| Crystal | Space group | Method | Calculated band gap [eV] |
|---|---|---|---|
| Ca2Co11O22 | P-1, #2 | r2SCAN+U | 1.64 |
| ZnBe26O27 | F-43m | DFT (r2SCAN) | 7.21 |